When a neutral phosphorus self-interstitial in LaRh2P2 (P3221) (30-atom cell) is calculated with GGA-PBEsol, the DOS within ~0.4 eV of E_F is 0.488 states/eV per atom. When Hf2Ti2N (Cmmm) is calculated with LDA (VWN), the DOS within ~0.4 eV of E_F is 0.938 states/eV per atom. When a neutral vacant arsenic site (next to 1 As and 3 Pt) in Pt3AuAs8 (R-3) (24-atom cell) is calculated with MN15-L, the DOS within ~0.4 eV of E_F is 0.290 states/eV per atom. When MoPt6Pd (P4/mmm) is calculated with GGA-PBEsol, the DOS within ~0.4 eV of E_F is 0.965 states/eV per atom.